Calculated properties

Crystal & Case & Method & Remark & Result \\
\hline
hydroxylated α-Al$_2$O$_3$(0001) (15.3 bridging OH/nm²) & C atom (in a molecule with no bond to the surface; bonded to 2 H and 2 C; one of 2 alike) of intact adsorbed BuOH, coverage = 0.73/nm2 & PBEsol ΔSCF on r²SCAN+rVV10 geometries & - & core-level C 1s binding energy (from the vacuum level of the adsorbate-free surface, calibrated to one measured line) 289.57 eV \\
B1 MgO & Mg-site Re, -1 charge state, 1 × 10²⁰ defects per cm³, excluding phonon scattering by free carriers & r²SCAN + T-matrix and Boltzmann transport & this method missed its lab check on dopants that give free carriers & lattice thermal conductivity at 300 K (with only the defect's mass change) 41.8 W/(m K) \\
aminated monoclinic HfO$_2$(001) (bridging NH$_2$: 3.8 nm⁻², bridging OH: 3.8 nm⁻²) & Mo atom (bonded to 2 O and 2 Cl, and to O of the surface) of intact adsorbed MoO2Cl2, coverage = 0.95/nm2 & r²SCAN on r²SCAN+rVV10 geometries & the surface is metastable, as it has a lower form; less sure, as electrons probably drifted into a level that the hole pulls down & Bader charge of Mo (with the core hole, counting its charge) 2.24 e; adsorbate's gain of Bader electrons with the core hole (which overstates the charge transfer) 0.42 \\
aqueous cleavage of the Si-O bond of SiF-O at a bridgehead of the cage Si(OSiH2O)3SiH (a cluster model of SiO2) by HF2⁻ & 3 additional explicit water molecules, 1 M etchant, associative mechanism & ωB97M-V/C-PCM//B3LYP-D4 & this method missed its lab check & Gibbs energy barrier at 25 °C (largest rise from the reactants or any minimum reached first) 49.3 kJ/mol; log10 of the Eyring rate per bond in s⁻¹ (25 °C, 1 mol/L of etchant) 4.2 \\
Ge/Hf(0001) (single adatom) & - & GGA-PBEsol & not checked against measurements & adsorption energy from the free atom (negative if bound) -4.923 eV \\
reaction MoCp(CO)2(NO)* → MoCp(CO)(NO)* + CO* on Mo(321) precovered with 10.8 O per nm² & slab area 1.67 × 10⁻¹⁴ cm² per cell & harmonic transition-state theory on optB88-vdW//rev-vdW-DF2 & the same calculation in rev-vdW-DF2 missed its lab check on clean surfaces' barriers; may be too fast, as any rise to the separated fragments isn't counted & log10 of the forward rate constant in s⁻¹ (200 °C) 3.9; log10 of the forward rate constant in s⁻¹ (300 °C) 5.5; log10 of the forward rate constant in s⁻¹ (400 °C) 6.6; log10 of the reaction probability per collision from the gas (300 °C, if the layer doesn't block it) 0.0 \\
non-crystalline InGaZnO$_4$ formed by cooling at 3 kelvin per picosecond & O atom (bonded to 1 In and 3 Zn; 3.58 Å from the defect) at an O vacancy holding one H (charge -1; as H on metal; the missing O was bonded to 2 In and 1 Zn; nearest metals In at 1.8 Å, In at 1.9 Å, Zn at 2.2 Å, Ga at 3.3 Å and Zn at 3.5 Å) & r²SCAN & not checked against measurements; a learned potential made the glass; it may ionize in a larger cell; metals trap two of the electrons, and in HSE06 such forms are almost never as stable as charge +1; without the cell's charged background, about 0.2 eV higher per unit of positive charge; with the core hole its sign may differ & initial-state O 1s binding-energy shift (relative to its element's mean in the defect-free film) -0.27 eV; initial-state O 1s binding-energy shift (relative to the same atom without the defect) 0.02 eV \\
amorphous indium-zinc oxide (1:3 In:Zn) & Zn atom (bonded to 4 O; 2.97 Å from the defect) at an O vacancy (charge +2; the missing O was bonded to 2 In and 1 Zn; nearest metals In at 2.4 Å, In at 2.4 Å, Zn at 2.7 Å, Zn at 3.0 Å and Zn at 3.4 Å) & LAK on r²SCAN geometries & such values missed their lab check; a learned potential made the glass & quadrupole coupling C_Q of ⁶⁷Zn 47.2 MHz \\